Computed values

| crystal | space group | theory | result |
|---|---|---|---|
| CuAl$_{3}$P$_{2}$Se$_{2}$ | P$\bar{4}$m2 | DFT (r2SCAN) | percent change in lattice parameter a per 1% change in volume 0.32; % change in c per 1% change in cell volume 0.36 |
| Cu2CdSnSe2S2 | Fmm2 | DFT (r2SCAN) | percent change in lattice parameter a per 1% change in volume 0.30; percentage b-axis strain at 1% volumetric strain 0.35; % change in c per 1% change in cell volume 0.35 |
| CuGeO$_{3}$ (copper metagermanate) | P2$_{1}$/c | DFT (r2SCAN) | percent change in lattice parameter a per 1% change in volume 0.43; percentage b-axis strain at 1% volumetric strain 0.34; % change in c per 1% change in cell volume 0.24 |
| calcite-type chromium(III) borate | - | r2SCAN+U | percent change in lattice parameter a per 1% change in volume 0.23; % change in c per 1% change in cell volume 0.54 |
| TaRuP | Pnma | DFT (r2SCAN) | percent change in lattice parameter a per 1% change in volume 0.35; percentage b-axis strain at 1% volumetric strain 0.35; % change in c per 1% change in cell volume 0.29 |
| β-AgVO3 | Cm | DFT (r2SCAN) | percent change in lattice parameter a per 1% change in volume 0.69; percentage b-axis strain at 1% volumetric strain -0.02; % change in c per 1% change in cell volume 0.38 |
| AgCoF$_{5}$ | C2/c | r2SCAN+U | percent change in lattice parameter a per 1% change in volume 0.21; percentage b-axis strain at 1% volumetric strain 0.42; % change in c per 1% change in cell volume 0.38 |
| FePd$_{5}$ | Cmmm | DFT (r2SCAN) | percent change in lattice parameter a per 1% change in volume 0.32; percentage b-axis strain at 1% volumetric strain 0.32; % change in c per 1% change in cell volume 0.36 |
| Gd$_{2}$CuO$_{4}$ (gadolinium copper oxide) | I4/mmm | DFT (r2SCAN) | percent change in lattice parameter a per 1% change in volume 0.27; % change in c per 1% change in cell volume 0.47 |
| Ba$_{3}$FeS$_{5}$ | Pnma | r2SCAN+rVV10 | percent change in lattice parameter a per 1% change in volume 0.41; percentage b-axis strain at 1% volumetric strain 0.20; % change in c per 1% change in cell volume 0.39 |
| Cu$_{7}$Ag | P4/mmm | DFT (r2SCAN) | percent change in lattice parameter a per 1% change in volume 0.29; % change in c per 1% change in cell volume 0.42 |
| TeOF$_{2}$ | P2$_{1}$ | r2SCAN+rVV10 | percent change in lattice parameter a per 1% change in volume 0.34; percentage b-axis strain at 1% volumetric strain 0.40; % change in c per 1% change in cell volume 0.28 |
| NbAs | I41md | DFT (r2SCAN) | percent change in lattice parameter a per 1% change in volume 0.27; % change in c per 1% change in cell volume 0.46 |
| RbVF$_{4}$·2H$_{2}$O | C2/c | r2SCAN+U | percent change in lattice parameter a per 1% change in volume 0.08; percentage b-axis strain at 1% volumetric strain 0.52; % change in c per 1% change in cell volume 0.39 |
| Ni2In-type Cu$_{2}$In | - | DFT (r2SCAN) | percent change in lattice parameter a per 1% change in volume 0.32; % change in c per 1% change in cell volume 0.36 |
| Cu$_{3}$Mo$_{2}$O$_{10}$ | P2$_{1}$/c | DFT (r2SCAN) | percent change in lattice parameter a per 1% change in volume 0.63; percentage b-axis strain at 1% volumetric strain 0.26; % change in c per 1% change in cell volume 0.41 |
| CsCoF$_{3}$ | C2/m | r2SCAN+U | percent change in lattice parameter a per 1% change in volume 0.37; percentage b-axis strain at 1% volumetric strain 0.37; % change in c per 1% change in cell volume 0.27 |
| double perovskite Sm$_{2}$NiMnO$_{6}$ | - | r2SCAN+U | percent change in lattice parameter a per 1% change in volume 0.27; percentage b-axis strain at 1% volumetric strain 0.43; % change in c per 1% change in cell volume 0.28 |
| La$_{9}$Ru$_{4}$In$_{5}$ | I4/mmm | DFT (r2SCAN) | percent change in lattice parameter a per 1% change in volume 0.39; % change in c per 1% change in cell volume 0.23 |
| Ag$_{3}$SbS$_{4}$ | I$\bar{4}$2m | DFT (r2SCAN) | percent change in lattice parameter a per 1% change in volume 0.34; % change in c per 1% change in cell volume 0.31 |
| HoPdZn | P$\bar{6}$2m | DFT (r2SCAN) | percent change in lattice parameter a per 1% change in volume 0.30; % change in c per 1% change in cell volume 0.40 |
| In4Te3 | Pnnm | r2SCAN+rVV10 | percent change in lattice parameter a per 1% change in volume 0.32; percentage b-axis strain at 1% volumetric strain 0.60; % change in c per 1% change in cell volume 0.09 |
| Cu$_{2}$GaAlO$_{4}$ | P$\bar{3}$m1 | DFT (r2SCAN) | percent change in lattice parameter a per 1% change in volume 0.42; % change in c per 1% change in cell volume 0.16 |
| Mg2Rh5GaB2 | P4/mbm | DFT (r2SCAN) | percent change in lattice parameter a per 1% change in volume 0.36; % change in c per 1% change in cell volume 0.28 |